DFT results

LAK ΔSCF on r2SCAN geometries predicts that a Zn atom (neighbours O at 1.97, 2.00 and 2.04 Å; H at 1.63 Å; nearest metal Zn at 2.67 Å; 1.63 Å from the defect) at an O vacancy holding two H (charge +2; as one H on metal and a hydroxyl; the missing O was bonded to 2 In and 2 Zn; nearest metals Zn at 1.9 Å, Zn at 2.0 Å, In at 2.3 Å, In at 2.7 Å and Ga at 3.5 Å) in amorphous InGaZnO4 of low density (5.24 g/cm³) (remark: not checked against measurements; a learned potential made the glass; without the cell's charged background, about 0.2 eV higher per unit of positive charge) has a core-level Zn 2p binding-energy shift (relative to its element's mean in the defect-free film) of 0.66 eV.